Simulation summary

| Formula | Case | Functional | Remark | Site-projected s spin magnetisation (PAW sphere) [electrons] | p component of the local spin magnetization in the PAW sphere [electrons] | n_d↑ − n_d↓ in the atom's PAW sphere [electrons] |
|---|---|---|---|---|---|---|
| amorphous Ga-Zn oxide (Ga:Zn = 1:5) | Zn atom (neighbours O at 1.95, 2.00 and 2.03 Å; nearest metal Zn at 2.76 Å; 1.91 Å from the defect) with the most spin in its sphere at an O vacancy (charge +1; the missing O was bonded to 4 Zn; nearest metals Zn at 1.8 Å, Zn at 1.9 Å, Zn at 2.4 Å, Zn at 3.0 Å and Zn at 3.1 Å) | HSE06 on r2SCAN geometries | a learned potential made the glass; this form is never the stable one in HSE06 | 0.075 | 0.059 | 0.002 |